Calculated properties

formula; system; method; remark; quadrupole coupling C_Q of ¹⁷O [MHz]; field-gradient asymmetry η
a-InGaZnO4 (cooling rate 3 K/ps); O atom (bonded to 1 In, 1 Ga and 2 Zn at 1.86 to 2.23 Å), sample 2, generated by quenching, no defect introduced; r2SCAN; "such values missed their lab check; a learned potential made the glass"; 3.20; 0.74